Simulation summary

crystal  symmetry  system  method  remark  result
hexagonal AlBC  P-6m2  -  r2SCAN  -  ΔE_f 0.18 eV per atom
orthorhombic Mo2C  -  at 5 GPa  LDA  without LO-TO splitting  highest phonon wavenumber at q = 0 (without LO–TO splitting) 738 cm^-1
SiGe  P3m1  +1.2% biaxial strain in the (0001) plane  LDA  -  total energy per atom referenced to zero strain 3.455 meV atom⁻¹; average in-plane stress (σ_xx + σ_yy)/2 (tensile > 0) 2.321 GPa
Sn4SSe5Te2  P3m1  +2% biaxial strain in the (0001) plane  PBE+D3(BJ)  -  length of lattice vector a 3.939 Å; c 23.89 Å; density 5.984 g/cm³; ⟨d_NN⟩ 2.777 Å; smallest first-neighbour distance of tellurium 2.928 Å; maximum first-shell Te–neighbour separation r_max 2.940 Å